Computed values

With r2SCAN meta-GGA, we obtain for the copper interstitial in zinc blende silicon carbide (in the lowest-energy configuration along its migration path) (remark: not checked against measurements) a triply degenerate eigenvalue of the elastic dipole tensor (q = +1, EF = Ev, > 0 for dilatation of the crystal) of 14.4 eV.
Calculations on a monovacancy in iridium (in the lowest-energy configuration along its migration path) with RPBE (remark: the same calculation in PBEsol missed its lab check) yield a principal value of the isotropic elastic dipole tensor, P (positive = expansive) of -11.3 eV.
With HSE06 hybrid DFT, we obtain for the helium interstitial in zinc blende Si0.5Ge0.5 (atomically ordered alloy, minimum-energy site along the migration pathway) (remark: a rival form or path lies close; not checked against measurements) an elastic dipole P at charge 0, with Pij = P δij (positive for expansion of the host) of 2.2 eV.
With GGA-PBEsol, we obtain for the helium interstitial in cubic diamond (carbon) (in the lowest-energy configuration along its migration path) (remark: the same calculation in r2SCAN missed its lab check) an elastic dipole P at charge 0, with Pij = P δij (positive for expansion of the host) of 11.6 eV.
Calculations on interstitial Rh in diamond cubic Si (Fd-3m) (in its lowest form at each charge) with DD-r²SCAN yield a triply degenerate eigenvalue of the elastic dipole tensor (q = +1, EF = Ev, > 0 for dilatation of the crystal) of 2.9 eV.
Calculations on interstitial F in diamond-cubic Ge (Fd-3m) (in the lowest form on its migration path) with GGA-PBEsol (remark: the same calculation in r2SCAN missed its lab check) yield a triply degenerate eigenvalue of the elastic dipole tensor (q = -1, EF = Ev, > 0 for dilatation of the crystal) of 2.5 eV.
Calculations on ruthenium incorporated on the nickel sublattice in B2 nickel monoaluminide with RPBE (remark: not checked against measurements) yield a principal value of the isotropic elastic dipole tensor, P (positive = expansive) of 3.2 eV.
With GGA-PBEsol, we obtain for phosphorus incorporated on the silicon sublattice in CaF2-type cobalt disilicide (remark: not checked against measurements) a principal value of the isotropic elastic dipole tensor, P (positive = expansive) of -1.4 eV.
With GGA-PBEsol, we obtain for Ge on Al's site in B2 RuAl (Pm-3m) (remark: not checked against measurements) a principal value of the isotropic elastic dipole tensor, P (positive = expansive) of 0.0 eV.
Calculations on a substitutional platinum dopant in copper with GGA-PBEsol (remark: this method missed its lab check) yield a principal value of the isotropic elastic dipole tensor, P (positive = expansive) of 4.9 eV.
Calculations on a substitutional tin dopant in nickel with GGA-PBEsol (remark: the same calculation in RPBE missed its lab check) yield a principal value of the isotropic elastic dipole tensor, P (positive = expansive) of 12.1 eV.
Calculations on a substitutional molybdenum dopant in aluminum with GGA-PBEsol (remark: this method missed its lab check) yield a principal value of the isotropic elastic dipole tensor, P (positive = expansive) of -2.6 eV.
With RPBE, we obtain for a substitutional aluminum dopant in molybdenum (remark: the same calculation in PBEsol missed its lab check) a principal value of the isotropic elastic dipole tensor, P (positive = expansive) of -1.9 eV.